Simulation summary

| Crystal | System | Functional | Remark | Reaction energy of filling the O vacancy (negative if favourable) (from ½F2, charge 0 when empty and +1 when filled, Fermi level at the conduction band minimum) [eV] | Reaction energy of filling the O vacancy (negative if favourable) (from ½F2, charge +2 when empty and +1 when filled, Fermi level at the conduction band minimum) [eV] |
|---|---|---|---|---|---|
| F_O defect in amorphous InGaZnO₄ with a low mass density of 4.75 g cm⁻³ | on O site, pre-defect bond distances to Zn/In/In = 2.06/2.07/2.09 Å | HSE06 hybrid DFT | a learned potential made the glass; not checked against measurements; one site in one model | -3.19 | -4.44 |
| F_O defect in a-In-Ga-Zn-O with a cation ratio of In:Ga:Zn = 2:3:1 | at an O position whose bonds measured 1.86 and 2.06 Å to Ga and 2.20 and 2.23 Å to In before the defect was created | HSE06 hybrid DFT | a learned potential made the glass; not checked against measurements; one site in one model | -4.07 | -4.49 |